Task: estimate the ωB97M-V/C-PCM//B3LYP-D4 result for HCl attack on a GeH(SiH3)2-OH cluster representing SiGe with Ge–O bond rupture in aqueous medium (with 3 extra water molecules treated explicitly, 1 mol L⁻¹ preassembled etchant, via an associative pathway) (remark: this method missed its lab check; no saddle was found, so a constrained structure stands in for it).
Answer: Gibbs energy of the Ge–O cleavage transition state (TS2) at 25 °C measured from the reactants at infinite separation -9.1 kJ mol⁻¹

Q: What does PBEsol ΔSCF on r2SCAN+rVV10 geometries give for an O atom (in CH3O3S; bonded to S; accepting an H bond from O) of reacted MeSO3H (split into CH3O3S (on Ti) and H (on O)) on hydroxylated anatase TiO2(001), with 4.7 terminal OH per nm² (coverage 0.78 per nm²) (remark: not checked against measurements; the real surface's full reconstruction is left out; other products may be lower)?
A: The O 1s XPS chemical shift from O bound to S in gas-phase methanesulfonic acid (MSA) is -0.80 eV.

Q: What does r2SCAN+rVV10 give for a Pca2_1 ZrO2 (001) slab in vacuum (6 cation layers) (c as the polar axis, (1×2) cell, adsorbates: 2 OH⁻ (positive face) and 2 H⁺ (negative face), defects per 53 Å² cell: 2 Y_Zr and 1 V_O, dopant site: outermost cation layer at the negative polar face) (remark: this method missed its lab check; includes a lasting rearrangement of the host; the doped film is only metastable with the dopants in the middle; includes a rearrangement of a face with the dopants in the middle)?
A: The E_seg (vs. film center, negative = favorable) is -0.264 eV per Y.

Q: What does DFT-HSE06 give for interstitial Ta in Ga7AlAs8 [F-43m] (an ordered alloy) (remark: a lower state may be missing; this method missed its lab check on levels)?
A: The ZPL energy for hole capture by the +1 charge state is 0.85 eV, the relaxation energy E_rel (hole capture, initial charge +1) is 0.14 eV, the PL peak position for radiative hole capture by the +1 charge state is 0.72 eV and the FWHM at 300 K of the luminescence from hole capture by a centre of charge +1 is 0.21 eV.

Task: estimate the harmonic transition-state theory on r2SCAN+rVV10//rev-vdW-DF2 result for the elementary step *SiBr2I2 → *SiBr2I + *I on tetragonal-phase MoSi2(110) with mixed Mo/Si termination (remark: the same calculation in rev-vdW-DF2 missed its lab check on barriers; the barrier may be too low, as DFT didn't follow the whole path).
Answer: log10 of the forward rate constant in s⁻¹ at 200 °C 9.2, log10 of the forward rate constant in s⁻¹ at 300 °C 9.8, log10 of the forward rate constant in s⁻¹ at 400 °C 10.2, log₁₀(k_−1/s⁻¹), reverse step, per site with θ = 1 for each reacting adsorbate, T = 300 °C 3.1 and log10 of the reactive sticking coefficient at 300 °C 0.0

Q: What does RPBE give for a Na adatom on Ni(111)?
A: The shortest interatomic distance to Ni at the top of the lowest hopping barrier is 2.82 Å, the height above the topmost atom of the clean surface at the saddle point of the lowest-barrier hop is 2.49 Å, the q_Bader at the saddle point of the easiest hop is 0.80 e and the absolute Hirshfeld spin moment of the adatom at the saddle point of the easiest hop is 0.03 μB.

Q: What does rev-vdW-DF2 give for the reaction Ru(CH2CHCHCH2)(PhEt)* → Ru(CH2CHCHCH)(PhEt)* + H* on Ru(10-15) precovered with 5.9 O per nm² (1.69 nm² cell, PhEt: ethylbenzene) (remark: the layer rearranges into a higher form than its reference, and a lower one may exist; the search may have missed a lower arrangement of the layer)?
A: The C–H distance in the transition state, breaking bond is 1.46 Å, the magnitude of the imaginary vibrational wavenumber at the saddle point, slab kept rigid is 723 1/cm, the net adsorbate charge at the transition state from Bader analysis is -0.29 e and the zero-point energy correction to the forward activation energy is -0.16 eV.

Q: What does DFT-r2SCAN give for Ti replacing Al at the coincidence interface between NiAl(110) and Ru(0001) (1 solute per 0.93 nm², 8:15 surface unit cell match, twist angle 30°, Ru strain -0.2% and -2.2%) (remark: not checked against measurements; an idealized interface, with no sites tried inside the Ru)?
A: The energy change on moving the solute from a substitutional site in bulk NiAl to the most stable segregation site is -0.37 eV.

Task: estimate the harmonic transition-state theory on r2SCAN+rVV10//rev-vdW-DF2 result for the reaction CCHCHCHC* → CHCHC* + CHC* on Sc/Si-terminated ScSi(010) (axes c < a < b) (remark: the same calculation in rev-vdW-DF2 missed its lab check on barriers; a much lower path may exist).
Answer: log10 of the forward rate constant in s⁻¹ at 200 °C -4.3, log10 of the forward rate constant in s⁻¹ at 300 °C -1.2, log10 of the forward rate constant in s⁻¹ at 400 °C 1.0 and log₁₀(k_−1/s⁻¹), reverse step, per site with θ = 1 for each reacting adsorbate, T = 300 °C 1.3

Q: What does HSE06 on r2SCAN geometries give for a Zn atom (bonded to 4 O; 2.63 Å from the defect) at an O vacancy (charge 0; the missing O was bonded to 1 In, 1 Ga and 1 Zn; nearest metals In at 1.8 Å, Ga at 2.5 Å, Zn at 2.6 Å, Zn at 2.7 Å and In at 3.3 Å) in amorphous indium gallium zinc oxide with an atomic ratio of In:Ga:Zn = 3:2:1 (remark: such values missed their lab check; a learned potential made the glass; it may ionize in a larger cell)?
A: The ⁶⁷Zn NMR quadrupolar coupling parameter C_Q is -21.5 MHz.

Q: What does DFT-HSE06 give for Ge incorporated on the Si sublattice paired with Ti incorporated on the Si sublattice in 4H-SiC [#186] (on a hexagonal Si lattice site and a quasi-cubic Si lattice site, respectively, total spin moment 0 μB in the 0 charge state and 1 μB in the -1 charge state) (remark: the pair isn't bound at some charges; such values missed their lab check)?
A: The FWHM at 0 K of the luminescence from hole capture by a centre of charge -1 is 0.40 eV.

Task: estimate the B3LYP-D4/C-PCM result for the first transition state in the aqueous cleavage of the Si-Sb bond of SiH2(OH)-SbH2 (a cluster model of antimony-doped silicon) by acid hydrolysis with H3O⁺ (3 further explicit waters, etchant at 1 mol/L, associative path; at this point: 2 H transfers).
Answer: interatomic distance r(Si-Sb) for the bond to the departing group 2.597 Å and magnitude of the imaginary vibrational frequency 504 1/cm

Q: What does HSE06-D3(BJ)//r2SCAN+rVV10 give for the etch step (*Ge)(*GeF)2GeF + MeOH(g) → (*Ge)(*GeF)2Ge(OCH3) + HF(g) (MeOH replacing F) on Ge(110) with every top Ge atom bearing a single F (surface unit cell of 1.36 nm²) (remark: not checked against measurements)?
A: The adsorption energy of the reactant in the initial state, negative when bound is -0.64 eV, the energy of the separated products relative to the separated reactants is -0.09 eV, the reaction energy to the adsorbed products, referenced to the separated reactants, excluding desorption is -0.36 eV and the product desorption energy is 0.27 eV.

Q: What does DFT-PBEsol give for polar o-Hf0.5Zr0.5O2 with 3.12% of the cations replaced by Mg and 1.56% of the O sites left vacant as compensation (+1% biaxial strain relative to the polar phase's (001) plane, lowest-energy orientation for this phase, one Zr16Hf15MgO63 SQS cell) (remark: not checked against measurements)?
A: The relative energy (polar Pca2_1 film = 0) is -5.3 meV per formula unit.

Task: estimate the HISS result for an As–As bonded As dangling bond with two further Ga back-bonds, close to the Al2O3-on-As-terminated GaAs(001) interface (1.6 Å into the GaAs from interface 2, the lower As-terminated (001) face of GaAs against Al2O3, total charge 0, reaction: As-H + H2O → As-OH + H2) (remark: one path at one site in one model; a route with other bond changes is lower; an end point may not be fully relaxed; more than one step, with one saddle converged; a lower spin state wasn't relaxed; not checked against measurements).
Answer: reverse barrier 2.21 eV

Q: What does ωB97M-V/SMD//B3LYP-D4 give for H3PO4-facilitated water attack on cluster-modeled SiO2 (Si(OSiH3)F2-OSiH3) with Si-O bond rupture in an aqueous medium (1 M etchant, 3 more waters treated explicitly, associative channel) (remark: this method missed its lab check)?
A: The ΔG‡ of TS4 (Si–O bond scission) measured from the separated reactants at 25 °C is 55.7 kJ mol⁻¹.

Q: What does PBEsol on HSE06 geometries give for Ge incorporated on the Al sublattice paired with Sc incorporated on the Al sublattice in AlN (charge 0, spin 1/2, about C1 symmetry, nucleus: N with 3 Al at 1.88 to 1.91 Å and 1 Ge at 1.93 Å, 1.93 Å from the atom with the most spin) (remark: this charge is never the stable one)?
A: The isotropic hyperfine parameter A_iso of ¹⁴N is 47.4 MHz, the ¹⁴N anisotropic hyperfine constant b (A∥ = a + 2b) is 3.28 MHz, the ¹⁴N NQCC is 1.67 MHz and the local spin population from Voronoi analysis is 0.086 electrons.

Q: What does DFT-PBEsol give for Fe migration by the vacancy mechanism in zinc-blende InP [F-43m] (path: the lowest for long-range travel, on In's site, paired with a vacancy of In, charge -3)?
A: The migration barrier E_m is 1.35 eV.

Task: estimate the ωB97M-V//ωB97X-D3(BJ) result for the gas-phase dissociation Hf(SiCl3)(NMe2)3⁻ → Hf(NMe2)3⁻ + SiCl3 (remark: not checked against measurements).
Answer: dissociation energy at 0 K 4.01 eV

Q: What does r2SCAN on HSE06 geometries give for Nb incorporated on the Hf sublattice paired with a F interstitial in m-HfO2 (charge -2, spin 1, about C1 symmetry, nucleus: Hf with 7 O at 2.03 to 2.35 Å and 1 F at 2.27 Å, 3.38 Å from the atom with the most spin) (remark: hardly checked against measurements for such a metal; the isotropic part lacks core polarization)?
A: The isotropic hyperfine coupling constant of ¹⁷⁷Hf is 4.67 MHz and the axial part (A∥ − A_iso)/2 of the ¹⁷⁷Hf hyperfine tensor is -0.14 MHz.

Task: estimate the DFT-HSE06 result for H_i near the m-HfO2(001)/a-SiO2 interface (0.2 Å from interface 2 in a-SiO2, bonded to 1 O for q = +2 and to 1 Hf + 1 Si for q = -1) (remark: one site in one model; a metastable level; includes a wider rearrangement of the stack; its rebonding leaves an atom further out short of a bond; the H stays a proton, with its electrons on the stack's own atoms; this method missed its lab check; includes rebonding).
Answer: vertical level above the valence band of monoclinic HfO2, charge 0 to -1 5.61 eV, E_rel (q: 0 → -1, after the vertical transition) 1.93 eV, vertical level above the valence band of monoclinic HfO2, charge -1 to 0 0.36 eV, E_rel (q: -1 → 0, after the vertical transition) 3.32 eV and ΔQ between the relaxed geometries of charge states 0 and -1 19.7 amu^½ Å

Q: What does rev-vdW-DF2//r2SCAN+rVV10 give for Zr(NMe2)4 adsorbed on bare In0.5Ga0.5As(110) (intact molecule, surface coverage 0.51 nm^-2) (remark: the same calculation in r2SCAN+rVV10 missed its lab check; the alloy is an ordered stand-in)?
A: The adsorbate binding energy E_b (more negative = stronger binding) is -1.61 eV.

Task: estimate the HSE06 ΔSCF on r2SCAN+rVV10 geometries result for an F atom (bonded to Al of the surface; accepting an H bond from O) of reacted HF (split into F (on Al) and H (on O)) on pristine (1-102) facet of α-phase Al2O3 (surface coverage 0.82 nm⁻²) (remark: its lab check passed, but had no case like this; other products may be lower).
Answer: binding energy E_b of the fluorine 1s level with respect to the vacuum level of the surface without adsorbates (calibrated to one measured line) 689.60 eV

Q: What does optB88-vdW//rev-vdW-DF2 give for Cu(hfac)2 adsorbed on Al/Cu-terminated θ-CuAl2(101) (hfac: hexafluoroacetylacetonate) (remark: the same calculation in rev-vdW-DF2 missed its lab check; a bond is so stretched that an adsorbate may be little more than its pieces; some starts fell apart, so it may be short-lived)?
A: The adsorption energy ΔE_ads (exothermic negative) is -4.20 eV and the E_form (ref. Cu(s), H2O(g), CH4(g), HF(g), H2(g)) is 15.74 eV.

Task: estimate the r2SCAN+rVV10 result for a parallel-plate capacitor of wurtzite-type Zn0.67Mg0.33O(0001) with both Cu(111) plates grounded (8 cation layers thick, ordered alloy with zigzag minority-cation chains, fcc Cu strained to match the film, abrupt interfaces, single domain, layers numbered from the interface the polarization points away from) (remark: not checked against measurements).
Answer: DOS at the Fermi level in cation layer 7 0.0093 per eV per cation and DOS at the Fermi level in cation layer 8 0.065 per eV per cation

Q: What does DFT-r2SCAN give for Au incorporated on the Ti sublattice in antiferrodistortive TiSrO3 (spin state with total moment 1 μB for defect charge 0 and 0 μB for defect charge -1) (remark: one charge is never the lowest (negative U); depends on the cell's size; may include a distortion of the host itself; such energies were too low in their lab check)?
A: The vertical photoionization energy for electron emission from charge state -1 is 1.99 eV and the vertical luminescence energy for valence-band hole capture, initial defect charge -1 is 0.32 eV.

Q: What does r2SCAN+rVV10 give for the reaction Zn(C2H5)2(g) + H* → ZnC2H5* + C2H6(g) (exchange with a surface group; the molecule's C atom bonds to the surface group's H atom, and the rest of the molecule stays on the surface) at a surface Ga atom on H-covered GaN(0001) surface (H coverage of 3/4 monolayer, surface supercell of 1.05 nm²) (remark: not checked against measurements)?
A: The ΔE_ads before reaction (negative if bound) is -1.16 eV and the reaction energy with both reactants and products at infinite separation is -1.05 eV.

Q: What does rev-vdW-DF2 give for NH3 adsorbed on the Rh(211) surface with 1.7 preadsorbed EtCp ligands per nm² (1.78 nm² surface supercell)?
A: The Bader net charge Q_ads is 0.14 e, the adsorbate-induced work function change is -0.26 eV and the maximum harmonic vibrational wavenumber of the adsorbate is 3448 1/cm.

Task: estimate the r2SCAN+rVV10 result for beryllium- and germanium-codoped wurtzite GaN, with 16.7% and 16.7% of cation sites occupied, respectively (zero pressure, single Ga32Be8Ge8N48 SQS realization, uniform (no nucleation or domain walls) switching through the layered hexagonal structure) (remark: not checked against measurements).
Answer: polarization switching barrier 469.7 meV per formula unit, energy of the polarization-reversed state with respect to the starting state, for a fixed dopant arrangement 1.5 meV per formula unit and spontaneous polarisation along c, taken as half the switched charge 140.0 μC/cm2

Q: What does DFT-r2SCAN give for an Ni atom dissolved interstitially in amorphous Nb2O5 (defect charge +2, ensemble average over cells) (remark: a learned potential made the glass)?
A: The Bader charge of Ni in the initial state of the migration is 1.33 e, the initial-state total magnetic moment for migration is 2 μB, the d_min(Ni–X), X = any atom, migration initial state is 1.92 Å and the E_strain of the glass (initial state of migration) is 1.90 eV.

Task: estimate the r2SCAN on HSE06 geometries result for Al incorporated on the Zr sublattice paired with Y incorporated on the Zr sublattice in monoclinic ZrO2 [#14] (charge -1, spin 1/2, about C1 symmetry, nucleus: Al with 6 O at 1.86 to 2.12 Å, part of the defect, 1.89 Å from the atom with the most spin) (remark: this charge is never the stable one; the isotropic part lacks core polarization).
Answer: ²⁷Al isotropic hyperfine coupling constant -13.5 MHz and ²⁷Al dipolar hyperfine coupling b (A_∥ = a_iso + 2b) 0.74 MHz

Q: What does rev-vdW-DF2 give for an ordered monolayer of the alcohol C8H18O (R-OH → RO* + ½ H2, R = octyl) on bare Al(111) (3.63 molecules per nm², 1 per cell) (remark: this kind of calculation missed its lab check; such tilts were far too large)?
A: The chain tilt angle from the surface normal is 50 deg.